Computed values

According to r²SCAN, TeO2 (space group Ima2, #46) has a 5s-projected electron count per Te site in the occupied bands of 1.4, a barycentre of the filled part of the Te 5s band referenced to the valence band edge Ev of -8.40 eV, a 5p-projected electron count per Te site in the occupied bands of 1.9, a barycentre of the filled part of the Te 5p band referenced to the valence band edge Ev of -4.68 eV, a 2p-projected electron count per O site in the occupied bands of 5.0 and a barycentre of the filled part of the O 2p band referenced to the valence band edge Ev of -3.06 eV.

At the r2SCAN+rVV10 level, Bi4MnS7 (space group C2/m) shows a 6s-projected electron count per Bi site in the occupied bands of 1.9, a barycentre of the filled part of the Bi 6s band referenced to the valence band edge Ev of -10.48 eV, a 6p-projected electron count per Bi site in the occupied bands of 2.2, a 3d-projected electron count per Mn site in the occupied bands of 5.3, a barycentre of the filled part of the Mn 3d band referenced to the valence band edge Ev of -2.95 eV and a 3p-projected electron count per S site in the occupied bands of 4.7.

At the r2SCAN+rVV10 level, C14H14B2N2O12Pt (space group P-1, #2) shows a 2p-projected electron count per B site in the occupied bands of 1.3, a barycentre of the filled part of the B 2p band referenced to the valence band edge Ev of -5.48 eV, a 2p-projected electron count per C site in the occupied bands of 2.3, a barycentre of the filled part of the C 2p band referenced to the valence band edge Ev of -5.65 eV, a 2p-projected electron count per O site in the occupied bands of 4.7 and a barycentre of the filled part of the O 2p band referenced to the valence band edge Ev of -4.89 eV.

At the r²SCAN level, Cu2HgF4 (space group C2/c) shows a 3d-projected electron count per Cu site in the occupied bands of 9.2, a copper 3d band centre (filled states only, Fermi level at zero) of -2.87 eV, a 5d-projected electron count per Hg site in the occupied bands of 10, a mercury 5d band centre (filled states only, Fermi level at zero) of -6.46 eV, a 2p-projected electron count per F site in the occupied bands of 5.7 and a fluorine 2p band centre (filled states only, Fermi level at zero) of -5.40 eV.

At the r²SCAN level, Sc4GaS2 (space group Cmcm, #63) shows a 3p-projected electron count per S site in the occupied bands of 4.7 and a sulfur 3p band centre (filled states only, Fermi level at zero) of -5.44 eV.

According to r²SCAN, La6NbO12 (space group R-3, #148) has a 2p-projected electron count per O site in the occupied bands of 4.7 and an oxygen 2p band centre (filled states only, Fermi level at zero) of -1.41 eV.

At the r²SCAN level, TlMnUS3 (space group Cmcm, #63) shows a 5f-projected electron count per U site in the occupied bands of 3.1, a uranium 5f band centre (filled states only, Fermi level at zero) of -0.65 eV, a 3p-projected electron count per S site in the occupied bands of 4.6 and a sulfur 3p band centre (filled states only, Fermi level at zero) of -3.83 eV.

According to r²SCAN, Mg3Cu2AgIn3 (space group P-62m, #189) has a 5p-projected electron count per In site in the occupied bands of 2.9 and an indium 5p band centre (filled states only, Fermi level at zero) of -3.20 eV.

According to r2SCAN+rVV10, Rb2CuHCl6 (space group I4/mmm, #139) has a 4p-projected electron count per Rb site in the occupied bands of 6.0, a barycentre of the filled part of the Rb 4p band referenced to the valence band edge Ev of -8.65 eV, a 3d-projected electron count per Cu site in the occupied bands of 9.3, a barycentre of the filled part of the Cu 3d band referenced to the valence band edge Ev of -2.69 eV, a 1s-projected electron count per H site in the occupied bands of 0.5 and a barycentre of the filled part of the H 1s band referenced to the valence band edge Ev of -4.89 eV.

At the r²SCAN level, Pd5Ga3 (space group Cmmm, #65) shows a 4d-projected electron count per Pd site in the occupied bands of 9.3, a palladium 4d band centre (filled states only, Fermi level at zero) of -3.49 eV, a 4s-projected electron count per Ga site in the occupied bands of 1.1, a gallium 4s band centre (filled states only, Fermi level at zero) of -7.17 eV, a 4p-projected electron count per Ga site in the occupied bands of 2.0 and a gallium 4p band centre (filled states only, Fermi level at zero) of -4.27 eV.

At the r²SCAN level, YbOsB2 (space group Pnma, #62) shows a 5d-projected electron count per Yb site in the occupied bands of 2.1, an ytterbium 5d band centre (filled states only, Fermi level at zero) of -3.81 eV, a 4f-projected electron count per Yb site in the occupied bands of 13.5, an ytterbium 4f band centre (filled states only, Fermi level at zero) of -0.58 eV, a 5d-projected electron count per Os site in the occupied bands of 6.7 and an osmium 5d band centre (filled states only, Fermi level at zero) of -3.32 eV.

According to r2SCAN+rVV10, Ra4RhI4 (space group C2/m, #12) has a 4d-projected electron count per Rh site in the occupied bands of 9.1, a rhodium 4d band centre (filled states only, Fermi level at zero) of -1.75 eV, a 5p-projected electron count per I site in the occupied bands of 5.7 and an iodine 5p band centre (filled states only, Fermi level at zero) of -4.58 eV.

At the r2SCAN+rVV10 level, C4H10CuIN2 (space group C2/m, #12) shows a 2p-projected electron count per N site in the occupied bands of 3.4, a barycentre of the filled part of the N 2p band referenced to the valence band edge Ev of -6.37 eV, a 1s-projected electron count per H site in the occupied bands of 0.6, a barycentre of the filled part of the H 1s band referenced to the valence band edge Ev of -6.66 eV, a 3d-projected electron count per Cu site in the occupied bands of 9.8 and a barycentre of the filled part of the Cu 3d band referenced to the valence band edge Ev of -1.19 eV.

According to r²SCAN, IrAsP (space group P2_1/c, #14) has a 3p-projected electron count per P site in the occupied bands of 3.4 and a barycentre of the filled part of the P 3p band referenced to the valence band edge Ev of -4.11 eV.

At the r²SCAN level, Pb4La3BiO14 (space group C2, #5) shows a 2p-projected electron count per O site in the occupied bands of 4.9 and a barycentre of the filled part of the O 2p band referenced to the valence band edge Ev of -1.84 eV.

At the r²SCAN level, BaAmO3 (space group C2/c, #15) shows a 5p-projected electron count per Ba site in the occupied bands of 5.9, a barycentre of the filled part of the Ba 5p band referenced to the valence band edge Ev of -12.19 eV, a 6d-projected electron count per Am site in the occupied bands of 1.4, a barycentre of the filled part of the Am 6d band referenced to the valence band edge Ev of -3.72 eV, a 5f-projected electron count per Am site in the occupied bands of 5.9 and a barycentre of the filled part of the Am 5f band referenced to the valence band edge Ev of -1.25 eV.

According to r²SCAN, La3RhAg (space group Cmcm) has a 4d-projected electron count per Ag site in the occupied bands of 9.7 and a silver 4d band centre (filled states only, Fermi level at zero) of -5.00 eV.

According to r2SCAN+rVV10, SrGeF4 (space group P4/nmm) has a 4s-projected electron count per Ge site in the occupied bands of 1.7, a barycentre of the filled part of the Ge 4s band referenced to the valence band edge Ev of -3.82 eV, a 4p-projected electron count per Ge site in the occupied bands of 1.0, a barycentre of the filled part of the Ge 4p band referenced to the valence band edge Ev of -3.50 eV, a 2p-projected electron count per F site in the occupied bands of 5.7 and a barycentre of the filled part of the F 2p band referenced to the valence band edge Ev of -3.56 eV.

At the r2SCAN+rVV10 level, CeTbSe2S (space group Cmcm) shows a 3p-projected electron count per S site in the occupied bands of 4.6 and a barycentre of the filled part of the S 3p band referenced to the valence band edge Ev of -3.22 eV.

According to r2SCAN+rVV10, Ta2PtSe2S4 (space group C2/m, #12) has a 5d-projected electron count per Pt site in the occupied bands of 8.6, a platinum 5d band centre (filled states only, Fermi level at zero) of -3.55 eV, a 5d-projected electron count per Ta site in the occupied bands of 3.7, a 4p-projected electron count per Se site in the occupied bands of 4.3, a selenium 4p band centre (filled states only, Fermi level at zero) of -3.48 eV and a 3p-projected electron count per S site in the occupied bands of 4.4.

According to r²SCAN, Y2CoIrSi4 (space group Amm2, #38) has a 3p-projected electron count per Si site in the occupied bands of 2.9 and a silicon 3p band centre (filled states only, Fermi level at zero) of -3.79 eV.

At the r2SCAN+U+rVV10 level, KCu2MnCl6 (space group C2/c, #15) shows a 3p-projected electron count per K site in the occupied bands of 6.0, a potassium 3p band centre (filled states only, Fermi level at zero) of -12.77 eV, a 3d-projected electron count per Cu site in the occupied bands of 9.6, a copper 3d band centre (filled states only, Fermi level at zero) of -1.62 eV, a 3d-projected electron count per Mn site in the occupied bands of 5.2 and a manganese 3d band centre (filled states only, Fermi level at zero) of -3.76 eV.

At the r²SCAN level, CuAgZn (space group P4/nmm, #129) shows a 3d-projected electron count per Cu site in the occupied bands of 9.8, a copper 3d band centre (filled states only, Fermi level at zero) of -3.25 eV, a 4d-projected electron count per Ag site in the occupied bands of 9.9, a silver 4d band centre (filled states only, Fermi level at zero) of -5.07 eV, a 3d-projected electron count per Zn site in the occupied bands of 10 and a zinc 3d band centre (filled states only, Fermi level at zero) of -7.74 eV.

At the r2SCAN+rVV10 level, CoNb2Se6 (space group C2/m, #12) shows a 3d-projected electron count per Co site in the occupied bands of 7.7, a cobalt 3d band centre (filled states only, Fermi level at zero) of -2.03 eV, a 4d-projected electron count per Nb site in the occupied bands of 4.0, a 4p-projected electron count per Se site in the occupied bands of 4.3 and a selenium 4p band centre (filled states only, Fermi level at zero) of -3.07 eV.